{"formula": "an extra V atom in amorphous Ta50C25N25", "case": "relaxed from the largest voids, mean over sites", "xc": "r2SCAN", "remark": "this method missed its lab check; a learned potential made the glass; an estimate, as the glass settled further at some sites; the glass settled further at some sites; single hops understate the barrier to diffusion", "solution energy at the transition state of the lowest-barrier hop (bulk V reference) [eV]": 1.65}
{"formula": "monoclinic IGZO", "sg": "No. 10", "case": "vacancy-nitrogen pair (v_In–N_O), Ga and Zn ordered in rows, charge -1, spin 1/2, on the In site with 6 O at a mean 2.19 Å and the O site with 1 Ga and 3 In at a mean 2.15 Å, about C1 symmetry, nucleus: N with 1 O at 1.35 Å, 1 Ga at 2.00 Å and 1 In at 2.23 Å, part of the defect and with the most spin", "xc": "r2SCAN on HSE06 geometries", "remark": "this charge is never the stable one; the sign means little, as η is near 1", "C_Q(¹⁴N) [MHz]": -4.73}
{"formula": "CH3* → CH2* + H* step on Al3Sc(111) with Al/Sc termination and a CH3 precoverage of 8.6 nm⁻²", "case": "in-plane cell area 1.16 nm²", "xc": "rev-vdW-DF2", "remark": "not checked against measurements", "reaction energy for separately adsorbed reactants and products [eV]": -0.09}
{"formula": "anatase TiO2 supercell of 12 formula units with 4 Mg and 8 Sb substituting for Ti", "case": "most stable configuration found, fully relaxed cell, Cm symmetry, parent anatase axes a ≤ b", "xc": "LDA", "remark": "not checked against measurements; includes local shifts around the defects", "ionic contribution to the polarization based on formal charges [μC/cm²]": 2.4}
{"formula": "amorphous indium zinc oxide with an atomic In:Zn ratio of 2:1", "case": "O atom (bonded to 2 In and 2 Zn; 2.94 Å from the defect) at interstitial H (charge +1; as a hydroxyl; nearest metals Zn at 2.3 Å, In at 2.6 Å, In at 2.7 Å, In at 2.8 Å and In at 3.0 Å)", "xc": "LAK on r2SCAN geometries", "remark": "such values missed their lab check; a learned potential made the glass", "C_Q(¹⁷O) [MHz]": -2.43}
{"formula": "alpha-quartz SiO2", "sg": "P3221", "case": "N on O's site next to interstitial Na, charge -1, spin 1/2, about C1 symmetry, nucleus: O with 2 Si at 1.60 to 1.66 Å, 1.66 Å from the atom with the most spin", "xc": "PBEsol on HSE06 geometries", "remark": "this charge is never the stable one", "a_iso(¹⁷O) [MHz]": -33.8, "¹⁷O anisotropic HFCC A_aniso (A∥ = A_iso + 2A_aniso) [MHz]": -3.87, "¹⁷O quadrupole coupling constant [MHz]": -5.15, "∫(ρ↑ − ρ↓) dV over the atom's Voronoi cell [electrons]": 0.033}
{"formula": "2H-aluminum nitride", "case": "vacancy-calcium pair (v_N–Ca_Al), charge 0, atom: Ca with 4 N at 2.20 to 2.89 Å, part of the defect", "xc": "r2SCAN", "remark": "the vacancy's electrons may be shared out unevenly", "Ca Bader charge q (ground state) [e]": 1.36}
{"formula": "O3 adsorbed on bare InAs(110)", "case": "coverage 0.64 per nm², intact", "xc": "r2SCAN+rVV10", "remark": "this method missed its lab check; at best metastable, as a reacted form is lower in r2SCAN+rVV10; a bond of the surface opens", "adsorption energy E_ads (negative = exothermic) [eV]": -2.32}
{"formula": "reaction RuCp2* → Ru(cyclo[CCHCHCHCH])(Cp)* + H* on Al-terminated RuAl(100) precovered with 22.3 Ru per nm²", "case": "in-plane cell area 1.61 nm²", "xc": "RPBE//rev-vdW-DF2", "remark": "an adsorbate's ring lies on the surface, and has nearly left its metal; it may split as it lands; the program warned about an electronic state; the search may have missed a lower arrangement of the layer", "activation energy from the adsorbed reactant [eV]": 1.07}
{"formula": "Al3O3N in non-crystalline form", "case": "one Kr atom, energetically preferred site in one glass model, centered 2.1 Å from the nearest atom of the unperturbed network, closest approach Kr–Al at 2.51 Å", "xc": "PBE0-D3(BJ) on r2SCAN+rVV10 geometries", "remark": "not checked against measurements; a learned potential made the glass; bonds of the glass change", "solution energy (relative to the free gas, negative if bound) [eV]": 3.09}
{"formula": "otherwise H-covered Si(110)", "case": "band of the Ge-Si stretch of SiH2 bonded to C and Ge (one mode per cell) at the reacting site after the step SiH3CH3(g) → SiH2CH3* + H* (at two bonded surface atoms (bare Ge and bare Ge)), 1.3 nm² cell", "xc": "PBEsol", "remark": "not checked against measurements; the product may have lower forms; less sure, as it couples to atoms that were held", "IR band intensity per simulation cell (electric field along the surface normal) [km/mol]": 0.0}
{"formula": "In-Ga-Zn oxide (amorphous, 4:1:1 metal atomic ratio)", "case": "O atom (bonded to 2 In and 1 Ga at 1.94 to 2.13 Å), defect-free, melt-quenched sample 5", "xc": "r2SCAN", "remark": "such values missed their lab check; a learned potential made the glass", "C_Q(¹⁷O) [MHz]": 5.85, "quadrupole asymmetry parameter η": 0.42}
{"formula": "Ta at an W site in a-Ni55W45", "case": "averaged over sites", "xc": "r2SCAN", "remark": "not checked against measurements; a learned potential made the glass; only 1 site gave a value; sites were chosen for an easy hop of the host's atom", "attractive interaction energy with a neighbouring W vacancy (negative if repulsive) [eV]": 0.12, "vacancy exchange barrier with a neighboring W vacancy [eV]": 0.65}
{"formula": "a shorted capacitor of wurtzite AlN (0001) between NiAl(110) electrodes", "case": "8 cation planes thick, CsCl-type NiAl strained to fit the film, abrupt single-domain model, polarized from bottom to top, with one N moved from the film's outermost layer into the electrode at the top interface, one per 42 Å², neutral cell, planes counted from the interface that the polarization points away from", "xc": "r2SCAN+rVV10", "remark": "not checked against measurements; the electrode is strained by up to 6.0%", "polar cation–anion off-centring along the film normal in cation layer 1 [Å]": 0.57, "polar cation–anion off-centring along the film normal in cation layer 2 [Å]": 0.59, "polar cation–anion off-centring along the film normal in cation layer 3 [Å]": 0.59, "polar cation–anion off-centring along the film normal in cation layer 4 [Å]": 0.59, "polar cation–anion off-centring along the film normal in cation layer 5 [Å]": 0.59, "polar cation–anion off-centring along the film normal in cation layer 6 [Å]": 0.59}
{"formula": "hexagonal ruthenium metal", "sg": "No. 194", "case": "substitutional S solute on the Ru site at the core of a basal-slip ⟨a⟩ edge dislocation, dislocation with 1/3⟨11-20⟩ Burgers vector on the (0001) slip plane, line parallel to ⟨1-100⟩, supercell length 9.3 Å per defect along the line", "xc": "PBEsol", "d_NN(S) at the dislocation core [Å]": 2.26, "Löwdin charge on S at the dislocation core [e]": 0.08, "core-centre distance of the minimum-energy site [Å]": 2.0, "ΔV/V (Voronoi) of its most favorable site in the clean core [%]": 8.9}
{"formula": "CdTe (F-43m) with Na on 6.25% of the Cd sites (9.0×10²⁰ cm⁻³)", "case": "periodic array of neutral dopants, at the undoped r2SCAN+rVV10 lattice, no spin-orbit coupling", "xc": "LAK on r2SCAN geometries", "remark": "the same calculation in HSE06 missed its lab check", "absorption-edge blueshift [eV]": 0.468, "hole optical mass [m0]": 0.715, "bare free-carrier plasmon energy [eV]": 1.32}
{"formula": "clean (111) surface of rhodium", "case": "band of the umbrella of CH3 bonded to N (2 modes per cell) at the reacting site before the step NMe2* + H* → HNMe2 (earlier: HNMe2 dissociates at a bond to H), in-plane cell area of 1.0 nm²", "xc": "r2SCAN+rVV10", "remark": "not checked against measurements", "IR band intensity per simulation cell (electric field along the surface normal) [km/mol]": 1.9}
{"formula": "In-Ga-Zn oxide (amorphous, 10:1:1 metal atomic ratio)", "case": "In atom (bonded to 6 O; 3.48 Å from the defect) at an O vacancy holding one H (charge +1; as H on metal; the missing O was bonded to 2 Ga and 1 Zn; nearest metals Ga at 1.8 Å, Zn at 1.9 Å, Ga at 2.8 Å, Ga at 3.2 Å and In at 3.5 Å)", "xc": "r2SCAN", "remark": "not checked against measurements; a learned potential made the glass; without the cell's charged background, about 0.2 eV higher per unit of positive charge; with the core hole its sign may differ", "In 1s BE shift (initial state only) vs. mean In BE of the defect-free film [eV]": 0.09, "initial-state In 1s core-level shift (CLS) from the same atom's binding energy in the pristine structure [eV]": -0.03}
{"formula": "tetragonal STO", "sg": "No. 140", "case": "manganese on the titanium site (Mn_Ti), charge 0, spin 3/2, about C1 symmetry, nucleus: Ti with 6 O at 1.87 to 2.04 Å, 3.87 Å from the atom with the most spin, mean of 3 alike", "xc": "HSE06", "remark": "not checked against measurements; some of the distortion may be the host's own; its structure isn't quite that of the measured centre", "⁴⁷Ti quadrupolar coupling constant [MHz]": 10.9, "η": 0.41}
{"formula": "pristine rutile SnO2(110) after adsorption of 3.1 HBr/nm²", "case": "surface area of 1.29 nm² per cell", "xc": "r2SCAN+rVV10", "remark": "from a provisional projection; sensitive to the slab's thickness", "initial mean ICOHP of intact O–Sn backbonds, surface O later bonded to 1 added H [eV]": -6.07, "back-bond strength as mean ICOHP after modification, intact O–Sn bonds of surface O bonded to 1 added H [eV]": -4.18}
{"formula": "gaseous ZnMe(OMe)", "case": "name: methoxo(methyl)zinc", "xc": "G0W0@ωB97X-D3(BJ)//ωB97X-D3(BJ)", "remark": "not checked against measurements", "E_B of occupied level 2 (numbered from the HOMO, degenerate levels grouped) [eV]": 10.0, "E_B of occupied level 3 (numbered from the HOMO, degenerate levels grouped) [eV]": 11.1, "E_B of occupied level 4 (numbered from the HOMO, degenerate levels grouped) [eV]": 13.8, "E_B of occupied level 5 (numbered from the HOMO, degenerate levels grouped) [eV]": 14.0, "E_B of occupied level 6 (numbered from the HOMO, degenerate levels grouped) [eV]": 14.2, "E_B of occupied level 7 (numbered from the HOMO, degenerate levels grouped) [eV]": 14.9}
{"formula": "clean (110) surface of molybdenum", "case": "band of the antisymmetric C-H stretch of CH3 bonded to In (2 modes per cell) at the reacting site after the step InMe3 → InMe2* + Me*, in-plane cell area of 1.1 nm²", "xc": "rev-vdW-DF2", "remark": "not checked against measurements; the product may have lower forms", "IR band intensity per simulation cell (electric field along the surface normal) [km/mol]": 0.3}
{"formula": "cubic cadmium telluride", "sg": "No. 216", "case": "pure shear stress on the (111) plane in the [-1-12] direction", "xc": "PBEsol", "shear force per unit deformed area at 21% shear strain [GPa]": 2.76, "shear force per unit deformed area at 24.5% shear strain [GPa]": 3.24}
{"formula": "hydroxylated monoclinic HfO2(-111) surface (2.3 terminal OH/nm², 2.3 bridging OH/nm²)", "case": "intact adsorbed PCl3, at a coverage of 0.76/nm²", "xc": "r2SCAN on r2SCAN+rVV10 geometries", "remark": "at best metastable, as a reacted form is lower", "ΔE_vac relative to the adsorbate-free surface [eV]": -0.09}
{"formula": "baddeleyite (zirconium dioxide)", "case": "arsenic on the zirconium site (As_Zr), net magnetization 1 μB (q = -2), 0 μB (q = -3)", "xc": "HISS", "remark": "one charge is never the lowest (negative U); the same atoms are lower as another defect; a lower electronic state was found; such barriers missed their lab check, and real ones can be far lower", "electron capture barrier E_b (classical, CCD, initial charge state q = -2) [eV]": 0.12, "Marcus-theory energy barrier to electron capture, initial charge -2 [eV]": 0.11}
{"formula": "substitutional zinc (Zn_Hf) near the interface in an amorphous HfO2-on-InGaZn4O7 stack, both layers amorphous", "case": "5.9 Å from interface 1 into the amorphous HfO2 layer, 6 O neighbours, Fermi level at the valence-band maximum of amorphous InGaZn4O7, elemental references hcp Zn and hcp Hf", "xc": "HSE06", "remark": "one site in one model; a hybrid's energy for a metal is a doubtful reference; not checked against measurements", "formation energy of the -1 charge state [eV]": 11.56, "formation energy of the -2 charge state [eV]": 12.90}
{"formula": "3-atom Sb cluster on β-Si3N4(10-10) with 4.5 NH2 and 4.5 NH per nm²", "case": "putative global minimum, unreacted with the surface", "xc": "rev-vdW-DF2", "remark": "the same calculation in r2SCAN+rVV10 missed its lab check", "binding energy per atom relative to isolated adatoms (positive = bound) [eV]": 1.71, "binding energy per atom relative to free atoms (positive = bound) [eV]": 2.28}
{"formula": "gas-phase reaction between W(CH3)6 and CH3 yielding W(CH2)(CH3)5 and CH4 by abstraction", "xc": "r2SCAN-D4//ωB97X-D3(BJ)", "remark": "the same calculation in ωB97M-V missed its lab check on activation energies", "Δ‡H at 298 K (doublet PES, referenced to separated reactants) [kJ/mol]": 14.9}
{"formula": "atomic H adsorbed on Al/Rh-terminated RhAl(110) precovered with 8.9 O per nm²", "case": "1.01 nm² cell", "xc": "rev-vdW-DF2", "remark": "the surface itself rearranges; may include a further rebuilding of the surface", "shortest H–Rh bond length between adsorbate and surface [Å]": 1.77, "shortest H–Al bond length between adsorbate and surface [Å]": 1.89}
{"formula": "substitutional zinc (Zn_Al) near the interface in an amorphous Al2O3-on-In3GaZn2O8 stack, both layers amorphous", "case": "0.3 Å from interface 1 in a-Al2O3, coordinated by 4 O", "xc": "TASK", "remark": "one site in one model; the glass itself may hold the carrier; the same calculation in HSE06 missed its lab check", "defect level (0/-1) above E_V of a-In3GaZn2O8 [eV]": 0.07}
{"formula": "the reaction 2 Ni(iPr-amd)2(g) + 7 AlI3(g) + 13/2 H2(g) → Ni2Al3(s) + 4 Al(iPr-amd)I2(g) + 13 HI(g)", "case": "iPr-amd: N,N'-diisopropylacetamidinate", "xc": "RPBE//rev-vdW-DF2", "remark": "this method missed its lab check, putting depositions too far uphill", "E_elec(products) − E_elec(reactants) [eV]": -0.53, "reaction Gibbs energy at 200 °C with all gaseous species at partial pressures of 1 bar [eV]": -1.68, "reaction Gibbs energy at 300 °C with all gaseous species at partial pressures of 1 bar [eV]": -1.88, "reaction Gibbs energy at 400 °C with all gaseous species at partial pressures of 1 bar [eV]": -2.08}
{"formula": "hydroxylated α-Al2O3(0001) surface with 15.3 bridging OH groups per nm²", "case": "C atom (in C10H14IrO4; bonded to 3 H and C; C-C 1.50 Å; one of 2 alike) of the adsorbed product of the step O-H* + Ir(acac)3 → O-Ir(acac)2* + Hacac, at a coverage of 0.73/nm²", "xc": "HSE06 ΔSCF on r2SCAN+rVV10 geometries", "remark": "its lab check passed, but had no case like this; the product may have lower forms", "C 1s core-level binding energy (CLBE, from the surface's pre-adsorption vacuum level, aligned to one measured peak) [eV]": 289.59}